Simulation summary

Se in place of Si at the interface of TiSi(111) on Si(001), 1.12×10¹⁴ per cm² by r2SCAN meta-GGA (remark: an idealized interface; this method failed its lab check) -> energy relative to the main interface site (in place of Si, in the interior of TiSi) 1.97 eV
junction between HgZnTe (25% Hg) and GaSb (substrate: GaSb(110)) by HSE06+SOC (remark: this method failed a lab check: barrier for electrons) -> electron barrier from the first layer into the second -0.176 eV
3C-SiC(110) contacted by Be by r2SCAN with HSE06 band edges (remark: this method failed its lab check) -> electron barrier 0.19 eV, hole barrier 2.03 eV
Ni3Ge(111) [Pm-3m]/Cu(111) [Fm-3m] interface by r2SCAN+rVV10 -> work of separation 3.82 J/m², shortest distance across 2.50 Å, contact potential 0.07 eV
amorphous SiO2/largely crystalline HfO2 with a mixed oxide layer of 75% Li and 25% Th by r2SCAN with HSE06's opening (remark: a learned potential made the glass) -> theoretical slab gap 5.052 eV
Co(10-11) [P6_3/mmc]/YNiSb(110) [F-43m] interface by r2SCAN+rVV10 (remark: this method failed a lab check: work of separation) -> work of separation 2.84 J/m²
crystalline PdV on a-Al2O3, with 4.5 O/nm² at the interface by r2SCAN meta-GGA (remark: a learned potential made the glass; this method failed its lab check) -> effective work function 5.130 eV
vertical PtSSe/PdS2 heterostructure of monolayers by HSE06 with r2SCAN's spin-orbit shift -> theoretical lower sheet's gap 2.214 eV, theoretical upper sheet's gap 2.111 eV